Calculated properties

- Ag$_{16}$Ga$_8$B$_8$Se$_{31}$S(01$\bar{1}$) in P1: r2SCAN meta-GGA E$_{surf}$ 0.29 J/m²
- Ti5Ru6Al in Immm, (123) surface: r2SCAN meta-GGA E$_{surf}$ 2.80 J/m²
- La$_3$VO$_6$(221) in Cmc2$_1$: r²SCAN+U E$_{surf}$ 0.81 J/m²
- AgHg$_2$InSe$_4$(101) in I$\bar{4}$2m: r²SCAN+rVV10 (remark: perhaps lowered by a distortion) E$_{surf}$ 0.35 J/m²
- Ta$_6$Ga$_5$(11$\bar{2}$2) in P6$_3$/mmc: r2SCAN meta-GGA E$_{surf}$ 2.26 J/m²
- Cu$_2$SeBr(102) in I$\bar{4}$2d: r²SCAN+rVV10 E$_{surf}$ 0.41 J/m²
- La2ZnPtO6 in P21/c, (011) surface: r2SCAN meta-GGA E$_{surf}$ 1.31 J/m²
- LiCu$_{15}$Cd$_8$Si$_8$Se$_{24}$S$_8$(100) in P1: r2SCAN meta-GGA E$_{surf}$ 0.50 J/m²
- NiSO$_4$(112) in Cmcm: r²SCAN+U+rVV10 E$_{surf}$ 0.83 J/m²
- CeRu2B2(101) slab in Fddd: r2SCAN meta-GGA E$_{surf}$ 1.95 J/m²
- TmCuPb(10$\bar{1}$2) in P6$_3$mc, terminated at a different atomic plane: DFT (PBEsol) E$_{surf}$ 1.23 J/m²
- Pt$_2$Au(01$\bar{1}$2) in P$\bar{3}$m1: r2SCAN meta-GGA E$_{surf}$ 1.45 J/m²